Computed values

formula, theory, work per unit area to separate the interface into two free surfaces [J m-2], shortest distance across the interface [angstrom], interfacial dipole [eV]
P63/mmc MoS2(0001) on P21/c TlAsS2(001), r2SCAN+rVV10, 0.33, 3.15, 0.23